Simulation summary

[PET-MAD-S 1.6 (machine-learned potential)] Y6N5F (C2/m), +2% biaxial strain in the (001) plane: volume = 15 Å³/atom
[rVV10] TiBrI2 (No. 40) (remark: doubtful: the k-mesh, or the interpolation on it, may be too coarse): electronic density of states near the Fermi level (within about 0.2 eV) = 0.962 states/eV per atom, spin polarisation near the Fermi level = 52.10 %, maximum atom-resolved spin moment = 0.150 μB
[HSE06] Na2TeF6 (No. 162), P-31m order with 67% unlike pairs: median ħω of optical transitions = 9.910 eV
[PET-OMat-S (machine-learned potential)] MoIr3Si5 (No. 156): bulk modulus B0 = 193 GPa
[r2SCAN] ScPtAu7 (No. 44): ρ_calc = 17.14 g/cm^3, nearest-neighbor distance averaged over all atoms = 2.816 Å, unit-cell edge length a = 4.206 Å, unit cell dimension b = 8.620 Å, c-axis length = 8.650 Å, average Sc-site bond length (12 nearest neighbors) = 2.892 Å
[rev-vdW-DF2] ordered W0.75Mo0.25SeTe (No. 6): electronic density of states near the Fermi level (within about 0.4 eV) = 0.300 states/eV per atom
[PBEsol] TaMoAuAl5 (No. 25), -0.5% biaxial strain in the (100) plane: electronic density of states near the Fermi level (within about 0.2 eV) = 0.314 states/eV per atom, total energy per atom referenced to zero strain = 0.574 meV atom⁻¹, average in-plane stress (tensile positive) = -1.177 GPa
[rVV10] C9H10P2 (P21) (remark: doubtful): electron effective mass m* = 2.99 m0
[PET-MAD-S 1.6+D3(BJ) (machine-learned potential)] In5C3N (P63mc): lowest q = 0 optical phonon frequency ν_opt (minus sign if imaginary) = 33.04 cm⁻¹
[r2SCAN] NaFeP (No. 129), at 3 GPa: relative volume variation = -4.417 %
[PBEsol] TiNbRh6In4 (No. 65) (remark: without LO-TO splitting): maximum zone-center phonon frequency (no LO-TO splitting) = 299 cm⁻¹
[HSE06] YCu (No. 63): calculated Eg = 0.0 eV [measured: YCu (B2 (CsCl type), Pm-3m): band gap 0 eV (a metal, no gap)]